At the r²SCANh level, Zn$_3$Ge$_2$As$_4$P$_2$H$_4$ [I-42d] shows a calculated direct gap E$_g$^dir of 1.94 eV, a calculated band gap including spin-orbit coupling of 1.89 eV, a density ρ of 4.30 g/cm^3 and an E$_{compound}$ − E$_{competing}$ phases of 71 meV/atom.
At the DFT-HSE06 level, Cs2SnH6 [Fm-3m] shows a calculated direct gap E$_g$^dir of 3.11 eV.